Simulation summary

When MnP-type IrSi in Pnma, No. 62 is calculated with r2SCAN meta-GGA, the free-carrier plasma energy without interband screening is 3.80 eV, the minimum unscreened ħω_p over polarizations is 1.85 eV, the lowest plasmon energy is 23.51 eV, the solar-weighted absorptance of an optically thick sample is 58 %, the visible light transmission (VLT) through a 10 nm film is 39 % and the hyperbolic bandwidth is 0.58 eV.